{"compound": "LaYO2", "space_group": "R-3m", "system": "(01-12) surface", "method": "r2SCAN", "molecular H₂ adsorption energy (DFT, r2SCAN) [eV]": -0.08}
{"compound": "alpha-TiY₂O₅", "method": "r²SCAN+rVV10", "hole polaron level depth (ε_pol − E_VBM) [eV]": 1.80, "self-trapping energy E_ST of a hole [eV]": 0.63}
{"compound": "PtTi₂N", "space_group": "Cmcm", "system": "dilute P solute", "method": "r2SCAN", "heat of solution of phosphorus on the nitrogen sublattice [eV]": 0.39, "solution energy of P on the N site at saturation [eV]": 2.35, "misfit volume of substitutional phosphorus on the nitrogen sublattice [Å3]": 12.2}
{"compound": "ReGe₂", "space_group": "C2/m", "system": "element: Ge, hole: whole", "method": "r²SCAN, with a whole hole", "position of the first maximum in the first derivative of the full-core-hole Ge K-edge XAS spectrum [eV]": 11121.3, "full-core-hole first-peak position in Ge 1s XAS [eV]": 11125.3, "absorption cross-section at the first Ge K-edge peak with a full core hole [Mb]": 0.033, "Ge K-edge XANES main peak position with a full core hole [eV]": 11125.3}
{"compound": "Pt₆As", "space_group": "P4/mmm", "method": "r2SCAN", "calculated energy gap [eV]": 0.0}
{"compound": "Pb₂Be₂SbP₃", "space_group": "C2", "method": "r2SCAN", "E_f [eV atom⁻¹]": 0.0}
{"compound": "Y₂Ce₂O₇", "space_group": "Fd3̄m", "method": "HSE06", "calculated energy gap [eV]": 3.2}
{"compound": "rhenium tetraphosphide", "space_group": "P1̄", "method": "the study of doping limits (r²SCAN, against HSE06's band edges)", "E_C − E_F at the n-type doping limit [eV]": -1.00, "lowest Fermi level attainable by p-type doping, referenced to the VBM [eV]": -1.51}
{"compound": "Ru₂CaP₂(001) surface", "space_group": "I4/mmm", "method": "the study of adsorption in the RPA (on RPBE's orbitals and structures)", "energy of on-top CO relative to the most favourable alternative site in the random-phase approximation [eV]": 0.09}
{"compound": "tetraarsenic pentasulfide", "space_group": "P2₁/m", "system": "fluorine interstitial defect", "method": "the study of a defect in DD-RSH-CAM (on r²SCAN+rVV10's structures)", "donor ionisation energy E_C − E_D calculated with DD-RSH-CAM [eV]": 1.49, "DD-RSH-CAM acceptor ionisation energy of the defect, measured from the valence band edge [eV]": 1.46, "depth of the deepest CTL from the closest band edge (DD-RSH-CAM functional) [eV]": 1.46}
{"compound": "Y₄C₅", "space_group": "Pbam", "method": "r²SCAN, harmonic", "lowest zone-centre optical mode frequency calculated with r2SCAN (negative if imaginary) [cm^-1]": -145, "max. phonon frequency at q = 0 (r2SCAN, without NAC) [cm^-1]": 1475, "r2SCAN frequency of the softest cell-doubling mode (imaginary shown as negative) [cm^-1]": -148, "r2SCAN imaginary soft-mode frequency (most negative value, 0 if none) [cm^-1]": -148, "highest phonon frequency calculated with r2SCAN [cm^-1]": 1475}
{"compound": "Au₂GeO₃", "space_group": "P2₁2₁2₁", "method": "r2SCAN", "net magnetization [μB/atom]": 0.0}